DFT results

SnS2 [R-3m], Be substituting for Sn (site 2 of 2), 1 in 12 / r²SCAN+D3(BJ) (remark: doubtful: a label or description may not fit the structure that was computed) / mean dopant-site bond length (CN = 6) 2.397 Å
Al6Co5Ru [C2/m], Ni_Co center (site 1 of 3), sublattice concentration 1/15 / HSE06 / density of electronic states g(E) within roughly 0.4 eV on either side of the Fermi level 0.130 states/eV per atom
Mo2WV2 [R-3m], (0001) facet, 4.4-Å-thick slab / HSE06 / density of electronic states g(E) within roughly 0.2 eV on either side of the Fermi level 0.716 states/eV per atom
Rh2Mg2Si [P4/mbm] / PBEsol / density of electronic states g(E) within roughly 0.2 eV on either side of the Fermi level 0.457 states/eV per atom / Hill-averaged shear modulus GH 53.34 GPa / Hill-averaged Young's modulus 140.6 GPa / stiffness matrix element C11 221.2 GPa / stiffness matrix element C12 169.6 GPa / stiffness matrix element C13 63.24 GPa
InNb3 [P4/mmm] / SOGGA / density of electronic states g(E) within roughly 0.4 eV on either side of the Fermi level 0.670 states/eV per atom
Ba4Sr4Ca5 [I4/m], (101) surface, 16.5 Å film / r²SCAN+D3(BJ)-ATM (remark: doubtful: it includes the strain energy of another functional's geometry) / surface energy 0.49 J m⁻²
GaAgS2O8 [C2/m] / PBEsol / bulk modulus B0 46 GPa
TaPO5 [P4/nmm] / HSE06 / computed largest spacing between adjacent energy levels near the Fermi level 5.488 eV / computed E_gap (HOMO-LUMO) 5.488 eV
CuPd4 [I4/mmm] / r2SCAN / a-axis lattice constant 2.748 Å / c-axis length 18.87 Å
Zr2Al3, (110) film, about 9 Å thick ({210} on the underlying cubic axes), with Zn for the outermost Al / PBEsol / average distance from each atom to its closest neighbor 2.774 Å / thickness excluding van der Waals radii 8.238 Å / shortest interatomic distance between a substituted site and the remainder of the film 2.594 Å
Bi4Y2La3Sb [Imm2] / r2SCAN / heat of formation -1.28 eV atom⁻¹
CuNi2 [C2/c], (001) facet, 8.1-Å-thick slab / PBEsol / work function Φ 5.17 eV